TaNbW2S4Se4 [P-6m2, #187] (+1.6% biaxial strain in the (0001) plane) was studied in GFN1-xTB (tight binding), where its electronic density of states near the Fermi level (within about 0.4 eV) equals 0.544 states/eV per atom, its elastic strain energy equals 5.072 meV atom⁻¹ and its mean in-plane stress σ_∥ (positive = tensile) equals 2.797 GPa.